DFT results

According to one-shot HSE06 on r2SCAN+rVV10 orbitals and geometries, a freestanding (112)-oriented tetragonal ZrO₂ (P42/nmc) thin film with a thickness of 8 cation layers (HCl adsorbed on both surfaces at 3 per 37 Å² each, indexed to lattice parameters 3.6, 3.6 and 5.2 Å) (remark: not checked against measurements; it may have no barrier to the lower form; sensitive to the arrangement of H; only metastable; the k-mesh can miss a band edge) has an EA (bulk band edge, mean of both faces) of 3.71 eV. According to r2SCAN+rVV10, a free-standing (001) film of 6 cation layers cut from brookite (Pbca) TiO2 (indexed on a 9.2 × 5.4 × 5.1 Å cell, with 2 × (O replaced by NH) on each face per 50 Å² cell) (remark: not checked against measurements; sensitive to the arrangement of H; the k-mesh can miss a band edge) has an EA (bulk band edge, mean of both faces) of 4.03 eV. At the one-shot HSE06 on r2SCAN+rVV10 orbitals and geometries level, an antipolar Pbca HfO₂ (100) slab in vacuum (6 cation layers) (H₂O adsorbed on both surfaces at 3 per 26 Å² each, indexed to lattice parameters 10.0, 5.2 and 5.0 Å) (remark: not checked against measurements; some molecules are loosely bound and turn easily; sensitive to the arrangement of H; the k-mesh can miss a band edge) shows an EA (bulk band edge, mean of both faces) of 2.48 eV. At the r2SCAN+rVV10 level, an unsupported 6-cation-layer Hf₀.₅Zr₀.₅O₂ (010) slab cleaved from the monoclinic P21/c phase (clean (1×2) slab, Hf planes alternating with Zr planes) (remark: not checked against measurements; the k-mesh can miss a band edge) shows an EA (bulk band edge, mean of both faces) of 3.90 eV.